With r2SCAN+rVV10, we obtain for ordered SrTe$_{0.75}$S$_{0.25}$ (P2/c, #13) an electrons per atom (filled shells, Te 5s) of 1.8, a band centre from the valence band top (filled shells, Te 5s) of -9.74 eV, an electrons per atom (filled shells, Te 5p) of 5.4, a band centre from the valence band top (filled shells, Te 5p) of -1.31 eV, an electrons per atom (filled shells, S 3p) of 5.4 and a band centre from the valence band top (filled shells, S 3p) of -1.85 eV.

Calculations on Pt$_{9}$SnSb$_{2}$ (P2/m, #10) with r²SCAN yield a reflectance (450 nm) of 58 %, a reflectance (550 nm) of 60 %, a reflectance (633 nm) of 58 % and a reflectance (650 nm) of 57 %.

Calculations on NiPt$_{3}$Ge$_{4}$ (Pm, #6) with r²SCAN yield a formation energy of -0.42 eV/atom.

Calculations on the 193Ir Mössbauer spectrum of Ir4ZnAl3 (R-3m) with r²SCAN yield a mean isomer shift against Ir metal of -0.63 mm/s.